Simulation summary

Calculations on CuAg₃Al₃ (R3) with EAM (force field) yield a θD from elastic constants of 304.2 K.